[MACE-MPA-0 (machine-learned potential)] AuCu2Zn in I-4m2: c44 = 54.48 GPa, VRH Poisson's ratio = 0.366, longitudinal acoustic velocity (polycrystalline average) = 3.903 km s⁻¹, transverse acoustic velocity vT in polycrystalline form = 1.792 km s⁻¹, ΘD (elastic) = 249.2 K
[r2SCAN meta-GGA] HfO4V in C2/m, point defect P_O (site 1 of 4), 1 out of 24: total magnetic moment per cell = 5 μB, maximum spin magnetic moment on a single atom = 0.803 μB
[r2SCAN meta-GGA] MgPb6S7 in C2/m: calculated Eg^dir = 1.142 eV
[PBEsol+D3(BJ)] CsAuSe3 in C2/c, (110) surface, 11.0 Å film (remark: doubtful: it includes the strain energy of another functional's geometry): specific surface energy = 0.32 J/m^2